formula & space group & functional & second-order elastic constant C$_{11}$ [GPa] & second-order elastic constant C$_{12}$ [GPa] & second-order elastic constant C$_{13}$ [GPa] & second-order elastic constant C$_{33}$ [GPa] & second-order elastic constant C$_{44}$ [GPa] \\
\hline
K$_{2}$Cd intermetallic & P6/mmm, hexagonal & MACE-MPA-0 (machine-learned potential) & 6.31 & 6.68 & -0.37 & 10.69 & -0.29 \\